At the r²SCAN+rVV10 level, GaMe3 adsorbed on AlN(0001), with OH on three in four of the top Al atoms and H2O on the rest (coverage 1.00 per nm², intact) (remark: the slab has an unscreened polarization field; the surface is metastable, as it has a lower form; a bond of the surface opens) shows an E_def,surf of 0.27 eV, an energy cost of distorting the adsorbate from its free geometry to its adsorbed geometry of 0.37 eV, an interaction energy of the deformed adsorbate and surface of -1.52 eV and a dispersion component of the adsorption energy from the nonlocal correlation functional of -0.35 eV.

At the BEEF-vdW on rescaled rev-vdW-DF2 geometries level, Sb in place of one Si atom 4.5 Å below the Mo/Si-terminated tetragonal MoSi2(110) surface (remark: the same calculation in rev-vdW-DF2 missed its lab check on pure metals) shows a substitution energy E_sub with SbH3 gas minus 3/2 H2 as the Sb reservoir and solid Si as the Si reservoir of 0.86 eV.

At the rev-vdW-DF2 + harmonic transition-state theory level, inward diffusion of H at the Mo(100) surface (1.3 H atoms/nm², from its most stable site on the surface to that up to 2.15 Å deep, no tunneling) (remark: this method missed its lab check; rough, as the saddle is mainly a motion of other atoms) shows a log₁₀[k(200 °C)/s⁻¹] of -1.1, a log₁₀[k(300 °C)/s⁻¹] of 1.4 and a log₁₀[k(400 °C)/s⁻¹] of 3.1.

According to HSE06, Ca on Ga's site next to S on N's site in wurtzite GaN (P63mc) (charge +1, spin 1/2, about Cs symmetry, nucleus: S with 3 Ga at 2.23 to 2.24 Å and 1 Ca at 2.53 Å, part of the defect, 3.55 Å from the atom with the most spin) (remark: the isotropic part lacks core polarization) has a ³³S A-tensor eigenvalue with the smallest absolute value of -0.78 MHz, an intermediate-magnitude principal value of the ³³S hyperfine tensor of -0.78 MHz and a ³³S principal hyperfine coupling constant of largest magnitude of 1.05 MHz.

According to r²SCAN, substitutional Al on the Si site complexed with substitutional Ge on the Si site in α-quartz silicon(IV) oxide (P3_221, #154) (total magnetization (μB): 2 for q = +1, 1 for q = 0, metastable minimum for q = +1) (remark: the pair isn't bound at some charges; one charge would lose its carrier to a band; depends on the cell's size; such values missed their lab check) has an energy of the effective phonon mode at charge +1, 1D configuration coordinate for the +1/0 transition of 22 meV, a relaxation energy in charge state 0, from the equilibrium geometry of charge state +1 of 0.40 eV, a S (q = 0, from the q = +1 geometry) of 4.9, an energy of the effective phonon mode at charge 0, 1D configuration coordinate for the +1/0 transition of 29 meV and a luminescence band width at 0 K for capture of an electron by the defect with charge +1 of 0.49 eV.

At the ωB97X-D3(BJ) level, the vapor-phase ligand metathesis of PtHCl(CO)2 with SiH4 giving PtH2(CO)2 and SiH3Cl shows a ΔS_rxn at 298 K and 1 bar of 11.3 J/(mol K) and a change in zero-point energy on reaction of 1.8 kJ/mol.

According to HSE06, Fe migration by the vacancy mechanism in theta-Al2O3 (C2/m) (path: the lowest for long-range travel along one line, on Al's site, paired with a vacancy of Al, charge -3) (remark: a rival form or path lies close; the supercell may bias an open shell's anisotropy; not checked against measurements) has a lowest principal component of the activation elastic dipole tensor, transition state minus the orientation average of the ground state (positive if the crystal expands) of -12.1 eV, an intermediate principal value of the saddle-point elastic dipole tensor relative to the orientation-averaged ground state (positive = expansive) of 0.2 eV and a largest eigenvalue of ΔPij = Pij(saddle) − ⟨Pij(ground state)⟩ averaged over orientations (positive for lattice expansion) of 2.7 eV.

According to HSE06 on r²SCAN geometries, an O atom (neighbours Ga at 1.84 Å (which has 2 O), Ga at 1.94 Å (5 O), In at 2.18 Å (6 O); 2.68 Å from the defect) at an O vacancy holding one H (charge 0; as H on metal; the missing O was bonded to 1 In, 1 Ga and 1 Zn; nearest metals Ga at 1.3 Å, Zn at 2.2 Å, In at 2.3 Å, In at 3.1 Å and Ga at 3.5 Å) in amorphous InGaZnO4 quenched at 270 K/ps (remark: a learned potential made the glass; it may ionize in a larger cell; this form is never the stable one in HSE06) has a s-like net spin within the atom's PAW radius of 0.005 electrons and a p-orbital spin population in the atom's PAW sphere of 0.060 electrons.

According to rev-vdW-DF2//r²SCAN+rVV10, the reaction NH2(g) + H* → NH3(g) (abstraction by a radical) at a surface C atom on H-covered 4H-SiC(000-1) (0.98 nm² cell) (remark: r2SCAN+rVV10 missed its lab check on barriers) has an activation energy from the adsorbed state of -0.05 eV, an ETS relative to the separated reactants of -0.24 eV, a backward activation energy from the adsorbed product complex of 0.49 eV and an overall Ea (max. rise from any state to a later state, incl. desorption) of 0.23 eV.

According to r²SCAN with semicore states, a Ga atom (bonded to 4 O at 1.80 to 1.85 Å) (the higher in coupling of 2 such) in Ga2O3 with an amorphous structure (quenched structure 6, no defects) (remark: such values missed their lab check; a learned potential made the glass) has a C_Q(⁷¹Ga) of 14.1 MHz.

According to GGA-PBEsol, the band of the Si-Ge stretch of GeH3 bonded to Si (mixed with the motion of the slab's own bonds; one mode per cell) at the reacting site after the step Ge2H6(g) → GeH3* + GeH3* (at the two atoms of one dimer (bare Si and bare Ge)) on otherwise H-terminated Si(001)-2×1 (cell area 2.4 nm²) (remark: the product may have lower forms) has a mean internuclear distance r of the bonds taking part in the stretch of 2.375 angstrom.

At the HSE06 (relaxed in HSE06) + transition-state theory with r²SCAN prefactors level, missing oxygen atom in amorphous In-Ga oxide with an In-to-Ga atomic ratio of 1:5 (independent structural model 6 with 180 atoms) (remark: a learned potential made the glass; not checked against measurements; corrected for the glass's own relaxation) shows a base-10 logarithm of the diffusivity prefactor D0 in cm²/s in the +2 charge state, 100–400 °C of -0.7.

At the r²SCAN + defect scattering theory level, the rearranged defect that replaces one Si with N in PdSi (palladium monosilicide) (Pnma, #62) (remark: not checked against measurements; less reliable, as a host atom has left its site; may depend on the cell's size) shows an orientationally averaged specific residual resistivity (dilute limit) of 46.2 μΩ cm per at.%, a specific residual resistivity along the a axis (dilute limit) of 33.3 μΩ cm per at.%, a dilute-limit defect resistivity per at.% for current along b of 50.8 μΩ cm per at.% and a Δρ0,c per at.% in the dilute limit of 54.7 μΩ cm per at.%.

According to r²SCAN+rVV10, ferroelectric HfO2 (space group Pca2_1) with lanthanum on 12.5% of the cation sites filling contiguous a-normal cation layers in succession and compensated by vacancies on 3.12% of the oxygen sites (uniform switching with interconversion of polar and spacer layers, Hf28La4O62 supercell, no external stress) has a VTS per cation of 35.00 Å³ and a calculated bandgap (at the transition state) of 4.37 eV.

According to r²SCAN on r²SCAN+rVV10 geometries, a C atom (bonded to 2 C and F; one of 2 alike) of intact adsorbed hexafluorobutadiene on bare Ge(100) in the p(2×2) buckled-dimer reconstruction (adsorbed at a surface density of 0.78 × 10¹⁴ per cm²) has a Bader atomic charge q(C) in the electronic ground state of 0.51 e.

According to r²SCAN+rVV10, a top Ni atom (originally bonded to 5 O) carrying 2 Cl and 2 PMe3 (the surface has 2 H on its O atoms) on bare NiO(100) (1.38 nm² cell) has a Bader partial charge on the nickel atom of 0.85 e, a sum of the Bader charges of the ligands of -0.88 e, an outward displacement of the Ni atom of 2.24 angstrom, a shortest nickel–surface bond length of 1.97 angstrom and a no. of Ni-surface bonds left of 1.